| compound | symmetry | case | method | remark | B self-force constant along the softest principal axis [eV/Å²] | on-site force constant of B along the intermediate principal axis [eV/Å²] | on-site force constant of B along the stiffest direction [eV/Å²] |
|---|---|---|---|---|---|---|---|
| zinc-blende AlP | F4̄3m, No. 216 | B replacing P, neutral, 2 unpaired electrons | r2SCAN | rough, as its electronic state depends on the k-points | 5.1 | 5.4 | 10.4 |
| α-GaN | - | interstitial B atom, charge +1 | r2SCAN | - | 3.9 | 3.9 | 85.5 |